Calculated properties

At the DFT-r2SCAN level, FeMn₂MoZr₂ (No. 63) shows an incompressibility of 125 GPa.